First-principles data

DFT (r2SCAN) run on Ga3Sm5 (P4/ncc) finished: reflectivity (450 nm) = 42 %, reflectivity (550 nm) = 47 %, reflectivity (633 nm) = 60 %, reflectivity (650 nm) = 61 %